Simulation summary

| formula | symmetry | method | result |
|---|---|---|---|
| Zr3IrCu2Al3 | P-62m, #189 | r²SCAN | electrons per atom (filled shells, Al 3p) 2.5; band centre from the Fermi level (filled shells, Al 3p) -2.88 eV |
| C6H4BClF3NO2 | C2/c, #15 | r2SCAN+rVV10 | electrons per atom (filled shells, C 2p) 2.5; band centre from the valence band top (filled shells, C 2p) -4.83 eV; electrons per atom (filled shells, H 1s) 0.5; band centre from the valence band top (filled shells, H 1s) -5.80 eV; electrons per atom (filled shells, B 2p) 1.3; band centre from the valence band top (filled shells, B 2p) -4.35 eV |
| C15H10CsNO4 | P21 | r2SCAN+rVV10 | electrons per atom (filled shells, N 2p) 3.5; band centre from the valence band top (filled shells, N 2p) -5.99 eV; electrons per atom (filled shells, H 1s) 0.7; band centre from the valence band top (filled shells, H 1s) -5.66 eV |
| Yb2IrIn8 | P4/mmm | r²SCAN | electrons per atom (filled shells, In 5s) 1.0; band centre from the Fermi level (filled shells, In 5s) -5.64 eV; electrons per atom (filled shells, In 5p) 1.9; band centre from the Fermi level (filled shells, In 5p) -3.20 eV |
| NiRhCu14 | Amm2, #38 | r²SCAN | electrons per atom (filled shells, Ni 3d) 8.9; band centre from the Fermi level (filled shells, Ni 3d) -1.45 eV; electrons per atom (filled shells, Rh 4d) 8.6; band centre from the Fermi level (filled shells, Rh 4d) -2.47 eV; electrons per atom (filled shells, Cu 3d) 9.8; band centre from the Fermi level (filled shells, Cu 3d) -2.96 eV |
| La2Ga3Al2 | Cmcm, #63 | r²SCAN | electrons per atom (filled shells, La 5d) 2.2; band centre from the Fermi level (filled shells, La 5d) -2.04 eV; electrons per atom (filled shells, La 4f) 0.1; band centre from the Fermi level (filled shells, La 4f) -1.58 eV; electrons per atom (filled shells, Ga 4s) 1.0; band centre from the Fermi level (filled shells, Ga 4s) -6.74 eV |
| K2CdHfS4 | P2/m, #10 | r²SCAN | electrons per atom (filled shells, K 3p) 6.0; band centre from the valence band top (filled shells, K 3p) -13.67 eV; electrons per atom (filled shells, Cd 4d) 10; band centre from the valence band top (filled shells, Cd 4d) -7.75 eV; electrons per atom (filled shells, Hf 5d) 2.5; electrons per atom (filled shells, S 3p) 5.0 |
| Cu3TiTe2Se2 | Cmm2, #35 | r²SCAN | electrons per atom (filled shells, Te 5p) 4.4; band centre from the Fermi level (filled shells, Te 5p) -2.57 eV; electrons per atom (filled shells, Se 4p) 4.7; band centre from the Fermi level (filled shells, Se 4p) -3.01 eV |
| La6MgSn2S14 | P3, #143 | r²SCAN | electrons per atom (filled shells, La 5d) 1.7; electrons per atom (filled shells, La 4f) 0.2; band centre from the valence band top (filled shells, La 4f) -1.37 eV; electrons per atom (filled shells, Sn 5s) 1.1; band centre from the valence band top (filled shells, Sn 5s) -8.33 eV; electrons per atom (filled shells, Sn 5p) 2.0 |
| La2Y3In4 | P21/c, #14 | r²SCAN | electrons per atom (filled shells, In 5s) 1.2; band centre from the Fermi level (filled shells, In 5s) -5.27 eV; electrons per atom (filled shells, In 5p) 2.5; band centre from the Fermi level (filled shells, In 5p) -1.17 eV |
| AgFe2Br6Cl2 | P-1, #2 | r2SCAN+U+rVV10 | electrons per atom (filled shells, Cl 3p) 5.5; band centre from the valence band top (filled shells, Cl 3p) -1.63 eV |
| TiV5(PO4)6 | P1 | r2SCAN+U | electrons per atom (filled shells, Ti 3d) 1.9; band centre from the valence band top (filled shells, Ti 3d) -5.98 eV; electrons per atom (filled shells, V 3d) 3.1; band centre from the valence band top (filled shells, V 3d) -2.29 eV; electrons per atom (filled shells, P 3p) 1.0; band centre from the valence band top (filled shells, P 3p) -7.20 eV |
| GdPdBi | F-43m | r2SCAN+rVV10 | electrons per atom (filled shells, Bi 6s) 1.6; band centre from the valence band top (filled shells, Bi 6s) -11.48 eV; electrons per atom (filled shells, Bi 6p) 3.6; band centre from the valence band top (filled shells, Bi 6p) -3.01 eV |
| TlCuMnS3 | P21/m, #11 | r²SCAN | electrons per atom (filled shells, Tl 6s) 1.9; band centre from the Fermi level (filled shells, Tl 6s) -4.88 eV; electrons per atom (filled shells, Tl 6p) 0.9; electrons per atom (filled shells, Cu 3d) 9.6; band centre from the Fermi level (filled shells, Cu 3d) -2.60 eV; electrons per atom (filled shells, Mn 3d) 5.3 |
| HfZrIn2 | P4/mmm | r²SCAN | electrons per atom (filled shells, In 5p) 2.3; band centre from the Fermi level (filled shells, In 5p) -3.00 eV |
| La8SiAs5 | I-4, #82 | r2SCAN+rVV10 | electrons per atom (filled shells, La 5d) 2.1; electrons per atom (filled shells, La 4f) 0.2; band centre from the Fermi level (filled shells, La 4f) -1.83 eV; electrons per atom (filled shells, Si 3p) 2.9; band centre from the Fermi level (filled shells, Si 3p) -1.59 eV; electrons per atom (filled shells, As 4s) 1.5 |
| Zr2PdZn2 | C2/m, #12 | r²SCAN | electrons per atom (filled shells, Zr 4d) 3.3; band centre from the Fermi level (filled shells, Zr 4d) -1.78 eV; electrons per atom (filled shells, Pd 4d) 9.3; band centre from the Fermi level (filled shells, Pd 4d) -3.51 eV; electrons per atom (filled shells, Zn 3d) 9.9; band centre from the Fermi level (filled shells, Zn 3d) -7.34 eV |
| Y5AlTe4 | I4/m, #87 | r2SCAN+rVV10 | electrons per atom (filled shells, Te 5p) 4.5; band centre from the Fermi level (filled shells, Te 5p) -4.33 eV |
| K2AgRuBr6 | R-3m, #166 | r2SCAN+rVV10 | electrons per atom (filled shells, K 3p) 6.0; band centre from the valence band top (filled shells, K 3p) -13.62 eV; electrons per atom (filled shells, Ag 4d) 9.9; band centre from the valence band top (filled shells, Ag 4d) -3.07 eV; electrons per atom (filled shells, Ru 4d) 6.8; band centre from the valence band top (filled shells, Ru 4d) -2.12 eV |
| LaZnSn | P-6m2 | r²SCAN | electrons per atom (filled shells, La 5d) 2.3; band centre from the Fermi level (filled shells, La 5d) -1.96 eV; electrons per atom (filled shells, La 4f) 0.1; band centre from the Fermi level (filled shells, La 4f) -1.57 eV; electrons per atom (filled shells, Zn 3d) 9.9; band centre from the Fermi level (filled shells, Zn 3d) -7.54 eV |
| CaWB4 | P6/mmm, #191 | r²SCAN | electrons per atom (filled shells, W 5d) 4.7; band centre from the Fermi level (filled shells, W 5d) -4.68 eV; electrons per atom (filled shells, B 2p) 2.6; band centre from the Fermi level (filled shells, B 2p) -5.23 eV |
| Rb3TlCl6 | P21/c | r2SCAN+rVV10 | electrons per atom (filled shells, Rb 4p) 6.0; band centre from the valence band top (filled shells, Rb 4p) -8.40 eV; electrons per atom (filled shells, Tl 6s) 1.0; band centre from the valence band top (filled shells, Tl 6s) -5.39 eV; electrons per atom (filled shells, Tl 6p) 1.3; electrons per atom (filled shells, Cl 3p) 5.6 |
| C26H22MnN12 | P-1, #2 | r2SCAN+rVV10 | electrons per atom (filled shells, H 1s) 0.6; band centre from the valence band top (filled shells, H 1s) -7.20 eV |
| BaCoF4 | I4/mcm, #140 | r2SCAN+U | electrons per atom (filled shells, Ba 5p) 5.9; band centre from the valence band top (filled shells, Ba 5p) -10.14 eV; electrons per atom (filled shells, Co 3d) 7.1; band centre from the valence band top (filled shells, Co 3d) -2.42 eV; electrons per atom (filled shells, F 2p) 5.8; band centre from the valence band top (filled shells, F 2p) -3.22 eV |